Simulation summary

Crystal; Case; Theory; Remark; Franck–Condon (vertical) charge transition level, +2 → +1, above the In₀.₅Ga₀.₅As valence band edge [eV]; Franck-Condon shift in the final state of the +2 → +1 charge transition [eV]; Configuration coordinate displacement ΔQ for the +2/+1 transition [amu^½ Å]
an In vacancy near the interface of Al2O3 on As-terminated In0.5Ga0.5As(001); 8.4 Å into the In0.5Ga0.5As from interface 2, the lower As-terminated (001) face of In0.5Ga0.5As against Al2O3, at a site bonded to 4 As; DFT-HSE06; "one site in one model; one charge is only metastable; the defect moves or rebonds away from this site; not converged with the cell's size; this method missed its lab check; includes rebonding"; 0.42; 0.58; 12.2